GaBrI2 (C2/m, #12), under an applied pressure of 1.5 GPa by PET-OMAD-S+D3(BJ) (machine-learned potential) => wavenumber of the lowest-lying optical phonon at the Brillouin zone centre (negative if imaginary) 22.86 cm-1
Na2CdZn3AlGaSe8 (P1) by GGA-PBEsol => bulk modulus 47 GPa
AlAs (Pa-3, #205), lattice parameters set to GaAs values by PET-MAD-S 1.6+D3(BJ) (machine-learned potential) => wavenumber of the lowest-lying optical phonon at the Brillouin zone centre (negative if imaginary) 94.91 cm-1
TaMo3N4 (P-3m1) by r²SCAN (remark: doubtful) => phonon-limited in-plane resistivity ρ_ab at 300 K 14.56 μΩ cm, phonon-limited electrical resistivity ρ_c at 300 K 73.42 μΩ cm, electron-phonon coupling constant λ 0.807, average distance an electron travels between collisions at 300 K 4.967 nm